Compound  Symmetry  measured  Functional  Result
Mn2RhIr6  C2/m  -  r2SCAN  per-atom electron population of the occupied Mn(3d) states 5.6; centre of gravity of the occupied Mn 3d states with respect to the Fermi energy -2.95 eV; per-atom electron population of the occupied Rh(4d) states 8.2; centre of gravity of the occupied Rh 4d states with respect to the Fermi energy -3.09 eV; per-atom electron population of the occupied Ir(5d) states 7.9; centre of gravity of the occupied Ir 5d states with respect to the Fermi energy -3.68 eV
Ga<sub>2</sub>S<sub>3</sub>  Imm2  -  r2SCAN  a-axis hole mass m<sub>h</sub>,a 0.44 mₑ; hole mass parallel to the c-axis 3.7 mₑ; m<sub>h</sub>* (∥ b) 4.2 mₑ
Ca<sub>3</sub>VN<sub>3</sub>  Cmcm  -  r2SCAN  Bader volume averaged over Ca sites 13.1 Å3; Bader volume averaged over V sites 15.9 Å3; Bader volume averaged over N sites 18.5 Å3
PbCd<sub>3</sub>Cl<sub>8</sub>  R-3m  -  r²SCAN+rVV10  calculated minimum vertical gap between the valence and conduction bands 4.03 eV; calculated E<sub>gap</sub> with SO coupling 3.33 eV
NaYP2S6  P-1, #2  -  r²SCAN shifted to the HSE06 gap  589 nm refractive index along an indicatrix axis inclined at 48° to b 2.28; real part of the refractive index at 589 nm with the electric field 38° off the a axis 2.37; refractive index (589 nm, 36° from c) 2.50
K<sub>2</sub>CuMnCl<sub>5</sub>  Cmc2<sub>1</sub>  -  r²SCAN+U+rVV10  per-atom electron population of the occupied Cl(3p) states 5.7; centre of gravity of the occupied Cl 3p states with respect to the top of the valence band -4.17 eV
LiAsSe<sub>2</sub>  P1  -  r²SCAN with spin–orbit coupling  valence-band spin splitting Δ<sub>v</sub> 56 meV; coefficient α of the SOC-induced valence-band spin splitting 0.44 eV Å; spin-splitting energy ΔE (CB) 44 meV
PbAt<sub>4</sub>O<sub>12</sub>  P-1  -  r2SCAN  Bader volume averaged over Pb sites 14.4 Å3; Bader volume averaged over At sites 16.1 Å3; Bader volume averaged over O sites 15.9 Å3
Mg<sub>3</sub>Pd<sub>3</sub>Sn  Cmmm  -  r2SCAN  position of the reflectivity dip 440 nm; R<sub>min</sub> at the reflectivity dip 37 %
In3Se2  Fdd2  -  r²SCAN+rVV10  R(450 nm) 51 %; R(550 nm) 52 %; R(633 nm) 56 %; R(650 nm) 55 %
Mn<sub>3</sub>Sb(PO<sub>4</sub>)<sub>6</sub>  R3  -  r²SCAN+U  Mn 3d PDOS at E<sub>F</sub> (states/eV/Mn atom) 0.098; Sb 5s PDOS at E<sub>F</sub> (states/eV/Sb atom) 0.003; Sb 5p PDOS at E<sub>F</sub> (states/eV/Sb atom) 0.003; P 3p PDOS at E<sub>F</sub> (states/eV/P atom) 0.005; O 2p PDOS at E<sub>F</sub> (states/eV/O atom) 0.46
TlPbYBr6  P-31c  -  r²SCAN with spin–orbit coupling  valence-band spin splitting Δ<sub>v</sub> 0.00 meV; coefficient α of the SOC-induced valence-band spin splitting 0.00 eV Å; spin-splitting energy ΔE (CB) 0.00 meV; spin-splitting coefficient α for conduction electrons 0.00 eV Å
Sc<sub>4</sub>Hf<sub>3</sub>TiN<sub>8</sub>  R-3m  -  r2SCAN  unscreened free-carrier plasma energy ħω_p 5.74 eV; minimum unscreened plasma energy over polarizations 5.65 eV; lowest volume plasmon energy E<sub>p</sub> 2.37 eV; width of the transparency window above the plasmon 0.29 eV; Q<sub>LSP</sub> (−ε′/ε″) at 633 nm 3.0; α<sub>s</sub> (opaque sample) 34 %
CsRb(N<sub>3</sub>)<sub>2</sub>  I422  -  HSE06  calculated E<sub>gap</sub> 5.51 eV
ZrAgB  R3m  -  r2SCAN  per-atom electron population of the occupied Zr(4d) states 3.0; centre of gravity of the occupied Zr 4d states with respect to the Fermi energy -2.54 eV; per-atom electron population of the occupied Ag(4d) states 9.8; centre of gravity of the occupied Ag 4d states with respect to the Fermi energy -4.90 eV; per-atom electron population of the occupied B(2p) states 2.5; centre of gravity of the occupied B 2p states with respect to the Fermi energy -4.66 eV
K<sub>2</sub>MgPb  Cmcm  -  r2SCAN  calculated minimum vertical gap between the valence and conduction bands 0.33 eV; calculated E<sub>gap</sub> with SO coupling 0.11 eV
Cu2CoGaO4  P-3m1  -  r²SCAN+U  effective mass of holes in the a–b plane 2.2 mₑ; hole mass parallel to the c-axis 29 mₑ
Nb<sub>2</sub>WSe<sub>6</sub>  C2/m  -  r²SCAN+rVV10  average volume per atom 22.0 Å3/atom
Y<sub>11</sub>In<sub>6</sub>Ge<sub>4</sub>  I4/mmm  -  r2SCAN  bulk modulus B<sub>0</sub> 70 GPa
Hf(SO<sub>4</sub>)<sub>2</sub>  Pnma  -  r2SCAN  E<sub>coh</sub> (SOC) 5.20 eV per atom
Ba<sub>2</sub>NpO<sub>5</sub>  C2/c  -  r²SCAN+U  per-atom electron population of the occupied Ba(5p) states 5.9; centre of gravity of the occupied Ba 5p states with respect to the top of the valence band -10.52 eV; per-atom electron population of the occupied Np(6d) states 1.7; centre of gravity of the occupied Np 6d states with respect to the top of the valence band -2.79 eV; per-atom electron population of the occupied Np(5f) states 3.6; centre of gravity of the occupied Np 5f states with respect to the top of the valence band -1.12 eV
Fr<sub>2</sub>NpBr<sub>6</sub>  Fm-3m  -  r²SCAN+U  d<sub>NN</sub>(Np–Br) 2.77 Å; d<sub>NN</sub>(Fr–Br) 4.00 Å
CuMg<sub>30</sub>CrO<sub>32</sub>  P4/mmm  -  r²SCAN+U  μ<sub>0M</sub> 0.059 T
Dy<sub>2</sub>GeAt<sub>2</sub>  R-3m  -  r²SCAN+rVV10  average volume per atom 33.5 Å3/atom
LaRuRhAs<sub>2</sub>  I-4m2  -  r2SCAN  ε<sub>2</sub>^inter(3 eV) 9.6; ε<sub>2</sub>^inter(5 eV) 9.3
CeFeW<sub>3</sub>O<sub>12</sub>  P-1  -  r²SCAN+U  E_above_hull 5 meV per atom; mass per unit volume 6.84 g/cm^3
Ca<sub>2</sub>Mn<sub>2</sub>Zn<sub>15</sub>  R-3m  -  r2SCAN  Ca 3d PDOS at E<sub>F</sub> (states/eV/Ca atom) 0.60; Mn 3d PDOS at E<sub>F</sub> (states/eV/Mn atom) 0.64; Zn 3d PDOS at E<sub>F</sub> (states/eV/Zn atom) 0.008
Fr<sub>2</sub>HgPo<sub>2</sub>  C2/m  -  r²SCAN+rVV10  ⟨q<sub>Bader</sub>⟩(Fr) 0.75 e; ⟨q<sub>Bader</sub>⟩(Hg) -0.09 e; ⟨q<sub>Bader</sub>⟩(Po) -0.71 e
In2O3  P63/mmc  In2O3 (cubic, Ia-3): band gap = 2.8 eV (direct)  r2SCAN  calculated minimum vertical gap between the valence and conduction bands 1.66 eV
Sr<sub>2</sub>ZnAl<sub>2</sub>  C2/m  -  r2SCAN  electric field gradient (EFG) V<sub>zz</sub> at zinc nuclei 2.03 ×10²¹ V/m²; asymmetry parameter η of the Zn EFG tensor 0.54; Zn quadrupolar coupling constant C<sub>Q</sub> (absolute value) 5.98 MHz; highest Zn NQR frequency 1.71 MHz
Li2CaNiF6  R3  -  r²SCAN+U  Ni quadrupolar coupling constant C<sub>Q</sub> (absolute value) 0.264 MHz; highest Ni NQR frequency 0.132 MHz
antiferrodistortive EuTiO<sub>3</sub>  -  -  r2SCAN  enthalpy of formation -3.47 eV per atom